{"formula": "baddeleyite (zirconium oxide)", "case": "Ga_Zr-F_O associate, charge +1, spin 1/2, on the O site with 3 Zr at a mean 2.09 Å, about C1 symmetry, nucleus: Zr with 7 O at 2.03 to 2.30 Å, 2.3 Å from the atom with the most spin", "xc": "PBEsol on HSE06 geometries", "remark": "a lower, rearranged state exists; the isotropic part lacks core polarization", "axial hyperfine parameter b of ⁹¹Zr (defined by A∥ = a + 2b) [MHz]": 0.32}